Simulation summary

With r2SCAN, we obtain for MgZnO2 (Pmc21) with Sb on 12.5% of the Zn sites (2.6×10²¹ cm⁻³) (ordered alloy, periodic array of neutral dopants, at the undoped r2SCAN lattice, site symmetry m, no spin-orbit coupling) (remark: not checked against measurements; the host is distorted throughout the cell; another form is close in energy, and other methods may prefer it) a mean energy of the minority-spin Sb p level in the conduction band (above the valence band edge) of 4.76 eV, a bottom of the minority-spin Sb p level in the conduction band (above the valence band edge) of 3.77 eV, a top of the minority-spin Sb p level in the conduction band (above the valence band edge) of 6.33 eV, a filling of the minority-spin Sb p level in the conduction band of 0.0 % and a share on Sb of the minority-spin Sb p level in the conduction band of 41 %.